DFT results

| crystal | case | method | remark | result |
|---|---|---|---|---|
| SnCl4 adsorbed on clean Si(100)-(2×2), primitive cell, buckled dimers | undissociated, 0.85 molecules/nm² | HSE06-D3//r2SCAN+rVV10 | the same calculation in r2SCAN+rVV10 missed its lab check; partly dissociated, with a bond stretched by over 18%; at best metastable, as a reacted form is lower in r2SCAN+rVV10 | E_ads (negative for stable adsorption) -4.62 eV |
| AlMe3 adsorbed on Ru(0001), with a quarter layer of O in hcp hollows (2×2) | undissociated, 0.99 molecules/nm² | r2SCAN+rVV10 | not checked against measurements; partly dissociated, with a bond stretched by over 18%; counts from the monomer, though the vapour can be largely dimers; at best metastable, as a reacted form is lower in r2SCAN+rVV10 | E_ads (negative for stable adsorption) -1.83 eV |
| AlMe3 adsorbed on bare α-quartz SiO2(0001), closed by siloxane bridges | coverage 0.70 per nm², intact | RPA+rSE@PBEsol//r2SCAN+rVV10 | not checked against measurements; counts from the monomer, though the vapour can be largely dimers | E_ads (negative for stable adsorption) -0.51 eV |
| thiophene adsorbed on bare monoclinic HfO2(-111) | undissociated, 0.76 molecules/nm² | HSE06-D3//r2SCAN+rVV10 | not checked against measurements | E_ads (negative for stable adsorption) -1.18 eV |
| NH3 adsorbed on CH2CHCH2-precovered Mo(110) with 1.8 CH2CHCH2 per nm² | periodic surface cell of 1.12 square nanometres | r2SCAN+rVV10//rev-vdW-DF2 | the same calculation in rev-vdW-DF2 missed its lab check on clean surfaces | adsorption energy (negative values indicate binding) -1.06 eV; change in E_ads with respect to the pristine surface (positive = less strongly bound) 0.15 eV |
| CoCp2 adsorbed on fluorinated α-Al2O3(0001), with 15.3 bridging F per nm² | undissociated, 0.73 molecules/nm² | r2SCAN+rVV10 | not checked against measurements | E_ads (negative for stable adsorption) -0.40 eV |
| Ir(EtCp)(CO)2 adsorbed on Ir(111) | - | optB88-vdW//rev-vdW-DF2 | the same calculation in rev-vdW-DF2 missed its lab check | adsorption energy (negative values indicate binding) -3.58 eV; formation energy taking Ir(s), CH4(g), H2O(g) and H2(g) as the reference states 7.62 eV |
| HCOOH adsorbed on a β-Si3N4(0001) surface terminated with 6.0 OH nm⁻² and 6.0 NH nm⁻² | undissociated, 0.67 molecules/nm² | ωB97M-V//r2SCAN+rVV10 | not checked against measurements; the surface is metastable, as it has a lower form | E_ads (negative for stable adsorption) -0.71 eV |
| Ga(NMe2)3 adsorbed on bare β-Ga2O3(010) | undissociated, 0.73 molecules/nm² | ωB97M-V//r2SCAN+rVV10 | not checked against measurements; counts from the monomer, though the vapour can be largely dimers; the surface is metastable, as it has a lower form; at best metastable, as a reacted form is lower in r2SCAN+rVV10 | E_ads (negative for stable adsorption) -5.15 eV |
| acetic acid adsorbed on fluorinated rutile TiO2(110), with 5.2 terminal F and 5.2 bridging F per nm² | undissociated, 0.87 molecules/nm² | ωB97M-V//r2SCAN+rVV10 | not checked against measurements; depends on the slab's thickness; the surface is metastable, as it has a lower form | E_ads (negative for stable adsorption) -0.53 eV |
| SiFI3 adsorbate on Ru/Si-terminated RuSi(110) in the CsCl structure | - | r2SCAN+rVV10//rev-vdW-DF2 | the same calculation in rev-vdW-DF2 missed its lab check; some starts fell apart, so it may be short-lived | adsorption energy (negative values indicate binding) -1.20 eV; formation energy with HF(g), SiH4(g), HI(g) and H2(g) as reference species -4.53 eV |
| SiH3(NEt2) adsorbed on bare RuAl(110) | coverage 1.00 per nm², intact | vdW-DF2 | the same calculation in r2SCAN+rVV10 missed its lab check; at best metastable, as a reacted form is lower in r2SCAN+rVV10 | E_ads (negative for stable adsorption) -0.68 eV |
| SiH2(NHtBu)2 adsorbed on bare Cu(111) | undissociated, 0.67 molecules/nm² | rev-vdW-DF2 | the same calculation in r2SCAN+rVV10 missed its lab check | E_ads (negative for stable adsorption) -1.23 eV |
| N2H4 on hydroxylated bixbyite Y2O3(111) with 3.1 bridging OH per nm² | undissociated, 0.52 molecules/nm² | ωB97M-V//r2SCAN+rVV10 | not checked against measurements | E_ads (negative for stable adsorption) -1.27 eV |
| NH3 adsorbed on the Rh(111) surface precovered with 6.0 × 10^14 N atoms/cm² | periodic surface cell of 1.01 square nanometres | RPBE//rev-vdW-DF2 | the same calculation in rev-vdW-DF2 missed its lab check on clean surfaces; the layer has a lower arrangement that the search missed | adsorption energy (negative values indicate binding) -0.78 eV; change in E_ads with respect to the pristine surface (positive = less strongly bound) -0.20 eV |
| MoCl5 adsorbed on fluorinated monoclinic ZrO2(-111), with 18.0 F per nm² | coverage 0.75 per nm², intact | HSE06-D3//r2SCAN+rVV10 | not checked against measurements; the surface is metastable, as it has a lower form; a bond of the surface opens | E_ads (negative for stable adsorption) -0.98 eV |
| benzene adsorbed on bare W(110) | undissociated, 0.88 molecules/nm² | vdW-DF2 | the same calculation in r2SCAN+rVV10 missed its lab check | E_ads (negative for stable adsorption) -0.73 eV |
| HF adsorbate on Al3Ta(110), Al-terminated | - | r2SCAN+rVV10//rev-vdW-DF2 | the same calculation in rev-vdW-DF2 missed its lab check | adsorption energy (negative values indicate binding) -0.31 eV |
| RuO4 on bare C54-phase TiSi2(001) | undissociated, 0.64 molecules/nm² | r2SCAN+rVV10 | not checked against measurements; partly dissociated, with a bond stretched by over 18%; the thin slab distorts; the surface is metastable, as it has a lower form; at best metastable, as a reacted form is lower in r2SCAN+rVV10; a bond of the surface opens | E_ads (negative for stable adsorption) -10.50 eV |
| CF4 on amorphous InGaZnO4 with 6.9 OH/nm² | undissociated, 0.86 molecules/nm² | HSE06-D3//r2SCAN+rVV10 | not checked against measurements; one small patch, and a learned potential made the glass; the surface is metastable, as it has a lower form | E_ads (negative for stable adsorption) -0.23 eV |
| H2 on OH-terminated hexagonal La2O3(0001) with 10.0 OH per square nanometre | undissociated, 0.83 molecules/nm² | rev-vdW-DF2//r2SCAN+rVV10 | not checked against measurements; one of several forms of this termination; the surface is metastable, as it has a lower form | E_ads (negative for stable adsorption) -0.09 eV |